formula; space group; case; method; result
Al₂PAs; Pm, #6; uniaxially strained by +0.8% along [010]; PET-OMat-S+D3(BJ) (machine-learned potential); "energy relative to the unstrained cell 0.494 meV/atom; uniaxial stress, positive in tension 0.908 GPa"
B2NP; R3m; +2% biaxial strain in the (0001) plane, other dimensions held; DFT (LDA); "energy relative to the unstrained cell 11.48 meV/atom; mean in-plane stress, positive in tension 10.24 GPa"
ZnGaAlO4; Imma; +4.5% biaxial strain in the (100) plane, other dimensions held; DFT-PBEsol; "energy relative to the unstrained cell 51.97 meV/atom; mean in-plane stress, positive in tension 17.17 GPa"
L10 NiFe; P4/mmm, #123; uniaxial ε_[110] = -3%, ε⊥ = 0; EAM (force field); "energy relative to the unstrained cell 15.79 meV/atom; uniaxial stress, positive in tension -17.11 GPa"
lanthanum iridium gallium antimonide La₂Ir₂Ga₃Sb₃; Cm, #8; biaxially strained by +1% in the (001) plane; PET-MAD-S 1.6 (machine-learned potential); "energy relative to the unstrained cell 1.876 meV/atom; mean in-plane stress, positive in tension 1.259 GPa"
MoHfCN; P3m1, #156; biaxially strained by -2% in the (0001) plane; PET-OMat-S (machine-learned potential); "energy relative to the unstrained cell 19.22 meV/atom; mean in-plane stress, positive in tension -13.96 GPa"
zinc tin oxide ZnSnO₃; C2/m, #12; uniaxially strained by +1.5% along [001]; rigid-ion Morse (force field); "energy relative to the unstrained cell 1.028 meV/atom; uniaxial stress, positive in tension 1.871 GPa"
Ti₂W₂Si₃Ge; Pmm2, #25; biaxially strained by +1% in the (010) plane; PET-OMat-S (machine-learned potential); "energy relative to the unstrained cell 2.250 meV/atom; mean in-plane stress, positive in tension 2.203 GPa"
hafnium nickel silicide HfNi₂Si₂; I4/mmm, #139; biaxially strained by -0.8% in the (001) plane; PET-OMat-S (machine-learned potential); "energy relative to the unstrained cell 0.933 meV/atom; mean in-plane stress, positive in tension -1.419 GPa"
Ga3NO3; R-3m; +1% uniaxial strain along [11-20]; DFT-PBE; "energy relative to the unstrained cell 0.776 meV/atom; uniaxial stress, positive in tension 2.451 GPa"
wurtzite ZnSe; -; biaxially strained by -3% in the (0001) plane; PET-MAD-S 1.6 (machine-learned potential); "energy relative to the unstrained cell 16.90 meV/atom; mean in-plane stress, positive in tension -4.155 GPa"
Al₂In₃As₂Sb₃; Imm2, #44; -2.25% biaxial strain parallel to (001), zero out-of-plane strain; MACE-MPA-0 (machine-learned potential); "energy relative to the unstrained cell 11.04 meV/atom; mean in-plane stress, positive in tension -2.691 GPa"
palladium nickel silicide PdNiSi₂; P2₁/m, #11; +1.5% biaxial strain parallel to (001), zero out-of-plane strain; PET-MAD-S 1.6 (machine-learned potential); "energy relative to the unstrained cell 6.503 meV/atom; mean in-plane stress, positive in tension 5.003 GPa"
intermetallic CoNiCu; I4mm, #107; uniaxial ε_[110] = +1%, ε⊥ = 0; EAM (force field); "energy relative to the unstrained cell 0.730 meV/atom; uniaxial stress, positive in tension 2.041 GPa"
Al2NP; P3m1; +2.4% biaxial strain in the (0001) plane, other dimensions held; DFT-PBE; "energy relative to the unstrained cell 12.96 meV/atom; mean in-plane stress, positive in tension 5.328 GPa"
intermetallic Zr₄Co₂In₅; P2/m, #10; +3% biaxial strain parallel to (001), zero out-of-plane strain; PET-OMAD-S (machine-learned potential); "energy relative to the unstrained cell 19.72 meV/atom; mean in-plane stress, positive in tension 5.135 GPa"